First-principles data

Within SOGGA, Ba2CoAuN in P4/mmm, No. 123 is found to have a heat of formation of -0.5 eV/atom.
TiGeSi in C2/c, No. 15 was studied in GGA-PBEsol, where its heat of formation equals -0.6 eV/atom.
Within GGA-PBEsol, SrZn2Ge2 in P-3m1 is found to have a heat of formation of -0.2 eV/atom.
Within r²SCAN, Pd3IrGeSi3 in R3, No. 146 is found to have a heat of formation of -0.3 eV/atom.